Computed values

Formula, Space group, System, Theory, Result
gamma-CuI, F-43m, "(110) surface, 6.3 Å film", DFT (PBEsol), nearest-neighbor distance averaged over all atoms 2.541 Å; vertical distance between the film's topmost and bottommost nuclei 4.673 Å; minimum nearest-neighbour distance 2.518 Å
HgInGaTe₄ (mercury indium gallium telluride), I4̄, -, DFT (PBEsol), longitudinal wave speed cL in a polycrystal 2.809 km s⁻¹; polycrystalline shear wave velocity 1.555 km s⁻¹; Debye characteristic temperature from elastic data 161.6 K
Ge3H, -, "sheet, with Br for the outermost H", MS2, computed band gap 0.63 eV
Sn₂PbSi₅ (tin lead silicide), Cm, -, DFT (PBE), electronic density of states near the Fermi level (within about 0.4 eV) 0.113 states/eV per atom
Ga₅AsSb₄, Imm2, "(100) face, 8.7 Å film", DFT (PBE), surface energy γ 0.45 J/m2
Ni-Al compound NiAl₅, P2/m, "(001) face, 12.9 Å film", DFT (r2SCAN), computed band gap 0.00 eV
CoCuSi2, Pmc21, "(010) surface, 11.3 Å film", DFT (r2SCAN), electronic density of states near the Fermi level (within about 0.2 eV) 0.460 states/eV per atom
TaSiC2, P-4m2, -, DFT-LDA, electronic density of states near the Fermi level (within about 0.4 eV) 0.519 states/eV per atom